Calculated properties

1. non-crystalline HfO₂ with 6.7 surface OH groups per square nanometer, reaction O-H* + HfI4 → O-HfI3* + HI at a full inhibitor layer of acetylacetone (enol) (bound by Hacac + OH* → C5H7O2* + H2O; 3.3 per nm²), 10 Pa gas pressure, 1.19 nm² cell: transition-state theory on rev-vdW-DF2//r²SCAN+rVV10 (remark: not checked against measurements; a surface atom is drawn up, over an unknown barrier; an unconfirmed saddle; one patch of a glass that a learned potential made; with estimated vibrations) log10(r_net / s⁻¹) per site at 150 °C, competing reactions neglected -9.4, log10(r_net / s⁻¹) per site at 250 °C, competing reactions neglected -7.9, log10(r_net / s⁻¹) per site at 350 °C, competing reactions neglected -6.9